| Crystal | Symmetry | Theory | Enthalpy of formation [eV per atom] |
|---|---|---|---|
| Al₂EuLaO₆ | Imm2 | r2SCAN meta-GGA | -3.4 |